Computed values

[hybrid DFT (HSE06)] m-HfO₂, substitutional N on the O site (N(O)), oxygen site having 3 hafnium neighbours, mean distance 2.08 Å, excess of spin-up over spin-down worth 1 μB at charge +4 and 0 μB at charge +3, charge +4 relaxed to a metastable form (remark: it has rearranged away from the named sites; one charge is never the lowest (negative U); the host also self-traps holes; such energies were too low in their lab check): vertical hole photoionization energy of the defect in charge state +4 = 2.56 eV
[hybrid DFT (HSE06)] beta-Ga₂O₃ (space group #12), substitutional Ag on the Ga site (Ag(Ga)), Ga sublattice position coordinated by 6 O atoms, mean separation 2.00 Å, total spin magnetization 1 μB (charge state -1), 0 μB (charge state -2) (remark: such energies were too low in their lab check): E_abs for electron photoemission to the conduction band from q = -2 (vertical) = 2.09 eV
[hybrid DFT (HSE06)] 4H-SiC (space group P63mc), S on C's site, on the hexagonal site of C, net spin 1 μB at charge +1 and 0 μB at charge 0 (remark: such energies were too low in their lab check): E_abs for electron photoemission to the conduction band from q = 0 (vertical) = 0.93 eV, vertical photoluminescence energy for hole capture at charge 0 = 2.21 eV, vertical hole photoionization energy of the defect in charge state +1 = 3.12 eV
[hybrid DFT (HSE06)] alpha-Al₂O₃, substitutional Hf on the Al site (Hf(Al)), spin magnetic moments of 1 and 0 μB in charge states 0 and -1, respectively (remark: such energies were too low in their lab check): E_abs for electron photoemission to the conduction band from q = -1 (vertical) = 3.16 eV, vertical photoluminescence energy for hole capture at charge -1 = 4.96 eV